compound	space group	system	functional	remark	result
Nb6FeSn2	P31m, No. 157	Ga atom occupying a Sn lattice site, 1 in 6	SOGGA11	-	density of states within about 0.4 eV of the Fermi energy 0.785 states/eV per atom
GaB2P3	Imm2	(100) surface, 10.1 Å film	r2SCAN+SOC	doubtful: it includes the strain energy of another functional's geometry	surface energy σ 1.18 J m⁻²
CaY3Ag4	P4/mmm	neutral Ca vacancy, 32-atom cell	DFT (r2SCAN)	-	density of states within about 0.4 eV of the Fermi energy 0.719 states/eV per atom
YIr2P2	-	(100) film, about 8 Å thick (on the ordered crystal's own axes), with Pt for the outermost Ir	DFT-PBEsol	-	density of states within about 0.2 eV of the Fermi energy 0.598 states/eV per atom
gamma TiAl	-	Cd atom occupying an Al lattice site, 1 in 16	DFT-PBEsol	doubtful	ΔE_sub 0.86 eV
ScMnSi	P4/nmm, No. 129	-	DFT-PBEsol	-	volume per atom 15.5 Å³ per atom
Te2PtS6	C2/m, No. 12	-	rev-vdW-DF2	-	formation energy per atom -0.17 eV per atom
Sc4Ag2ZnAl	R-3m, No. 166	neutral Ag vacancy, 32-atom cell	HSEsol	-	density of states within about 0.4 eV of the Fermi energy 0.558 states/eV per atom
Hf2AlN	R-3m	(11-20) surface, 9.5 Å film	hybrid DFT (HSE06)	-	workfunction 3.28 eV
YScAg4	P4/mmm, No. 123	(101) face, 10.0 Å film	DFT (r2SCAN)	-	⟨dNN⟩ 2.893 angstrom; extent of the slab's atomic coordinates along the surface normal 8.682 angstrom; minimum nearest-neighbour distance 2.829 angstrom
high-temperature Ru2Ge3	-	Mo atom occupying a Ge lattice site (5-fold site), 8.33% Mo	WC	doubtful: the moment doesn't fit the electron count, so bands are partly filled on this k-mesh	total spin moment per cell 1.895 μ_B; largest atomic spin magnetic moment 0.888 μ_B
YTiPt	P-62m, No. 189	-	rVV10+SOC	-	density of states within about 0.4 eV of the Fermi energy 1.137 states/eV per atom
Y4Au5In	P4/mmm, No. 123	neutral antisite Y on the Au sublattice (next to 6 Au and 8 Y), 40-atom cell	DFT-PBEsol	doubtful: the average over energy may be far from the value at the Fermi level itself, and can even change the other way	density of states within about 0.4 eV of the Fermi energy 0.707 states/eV per atom
YSc3In2N6	C2, No. 5	O atom occupying a N lattice site (site 1 of 3), 1 in 18	r2SCAN+D3(BJ)	doubtful: it includes the strain energy of another functional's geometry	ΔE_sub -2.22 eV
V3PtN	C2/m, No. 12	(100) face, 13.2 Å film	DFT (r2SCAN)	-	⟨dNN⟩ 2.097 angstrom; extent of the slab's atomic coordinates along the surface normal 11.12 angstrom; minimum nearest-neighbour distance 1.922 angstrom
La2Au4Al3Si	P-4m2, No. 115	neutral Au vacancy (site 1 of 3), 30-atom cell, from the pure elements	DFT (r2SCAN)	-	formation enthalpy 1.88 eV